| Compound | Case | Functional | Remark | Result |
|---|---|---|---|---|
| α-cristobalite SiO2(101) surface with 4.9 NH2/nm² | band of the umbrella of CH3 bonded to N (3 modes per cell) at the reacting site after the step N-H* + Hf(NEtMe)4 → N-Hf(NEtMe)3* + HNEtMe, A_cell = 1.6 nm² | rev-vdW-DF2 | not checked against measurements; one of several forms of this termination; the product may have lower forms | absolute IR intensity A per cell (E-field perpendicular to the surface) 0.8 km/mol |
| otherwise H-covered Si(001)-2×1 | band of the rock of SbH2 bonded to Ge (one mode per cell) at the reacting site after the step SbH3(g) → SbH2* + H* (at the two atoms of one dimer (bare Ge and bare Ge)), 2.4 nm² cell | DFT-PBEsol | not checked against measurements; the product may have lower forms; rough, from few k-points | infrared intensity per cell, sum of the two in-plane polarizations 25 km/mol |